| formula | symmetry | functional | net magnetic moment μ [μ_B/atom] |
|---|---|---|---|
| RbGdTiO4 | P4/nmm, No. 129 | PBE | 0.00 |
| antifluorite Sr2Si | - | r2SCAN | 0.00 |
| Cs2CaYI6 | P-6m2 | r2SCAN | 0.00 |
| KAg4I5 | P3m1 | HSEsol | 0.00 |
| NaGeIrO5 | C2/c, No. 15 | r2SCAN+rVV10 | 0.16 |
| LaPtSb | F-43m | r2SCAN | 0.00 |
| CrNiPt | Imm2, No. 44 | r2SCAN | 0.00 |
| HfMoO4(SeO3) | P1, No. 1 | r2SCAN+D4 | 0.00 |
| BAsO3 | R3, No. 146 | r2SCAN+rVV10 | 0.00 |
| KPdF4 | P21/c | r2SCAN | 0.00 |
| EuGd2TlN | P4/mmm, No. 123 | r2SCAN | 0.00 |
| uraninite (UO2) | - | HSE06 | 0.00 |